DFT results

Within PET-OMAD-S (machine-learned potential), In4SbSe3 [No. 139] (ε_biax = -0.5% in the (001) plane) is found to have an E_strained − E_unstrained of 0.461 meV atom⁻¹ and a mean in-plane stress σ∥ (positive = tensile) of -0.598 GPa. Ti4Al3 [No. 191] (uniaxial strain ∥ [11-20]: -1%) was studied in EAM (force field), where its E_strained − E_unstrained equals 0.734 meV atom⁻¹ and its uniaxial stress (tension positive) equals -1.402 GPa. HgZn4S2Te3 [No. 160] (ε_biax = +1% in the (0001) plane) was studied in PET-OMAD-S (machine-learned potential), where its E_strained − E_unstrained equals 1.386 meV atom⁻¹ and its mean in-plane stress σ∥ (positive = tensile) equals 0.878 GPa. Within DFT-PBEsol, TaNO [No. 12] (+1.6% biaxial strain in (100), no Poisson relaxation) is found to have an E_strained − E_unstrained of 10.96 meV atom⁻¹ and a mean in-plane stress σ∥ (positive = tensile) of 8.223 GPa. WCu3 [No. 225] (ε_biax = -2.4% in the (001) plane) was studied in PET-OMat-S (machine-learned potential), where its E_strained − E_unstrained equals 2.800 meV atom⁻¹ and its mean in-plane stress σ∥ (positive = tensile) equals -1.170 GPa. chromium(III) selenide (Cr2Se3) [No. 163] (+3% biaxial strain in (0001), no Poisson relaxation) was studied in PET-OMat-S (machine-learned potential), where its E_strained − E_unstrained equals 15.87 meV atom⁻¹ and its mean in-plane stress σ∥ (positive = tensile) equals 3.834 GPa. Within TM, pyrite-type PbO2 [Pa-3] (+1.5% uniaxial strain along [001]) is found to have an E_strained − E_unstrained of 1.061 meV atom⁻¹ and a uniaxial stress (tension positive) of 1.888 GPa. CaPb3Ge2O8 [No. 5] (uniaxial strain ∥ [010]: -0.5%) was studied in DFT-r2SCAN, where its E_strained − E_unstrained equals 0.137 meV atom⁻¹ and its uniaxial stress (tension positive) equals -0.582 GPa. Hg2MgSTe2 [No. 119] (ε_biax = +0.5% in the (110) plane) was studied in DFT-PBEsol, where its E_strained − E_unstrained equals 0.169 meV atom⁻¹ and its mean in-plane stress σ∥ (positive = tensile) equals 0.183 GPa. Mn3FeCo2Ni6 [No. 25] (ε_biax = -2% in the (001) plane) was studied in PET-OMat-S (machine-learned potential), where its E_strained − E_unstrained equals 9.677 meV atom⁻¹ and its mean in-plane stress σ∥ (positive = tensile) equals -6.956 GPa. inverse Heusler Ti2FeGa [No. 216] (uniaxial strain ∥ [111]: +2.4%) was studied in PET-OMat-S (machine-learned potential), where its E_strained − E_unstrained equals 3.789 meV atom⁻¹ and its uniaxial stress (tension positive) equals 3.476 GPa. Within rev-vdW-DF2, Ge2As2Te5 [No. 164] (uniaxial strain ∥ [0001]: +1%) is found to have an E_strained − E_unstrained of 0.289 meV atom⁻¹ and a uniaxial stress (tension positive) of 0.351 GPa.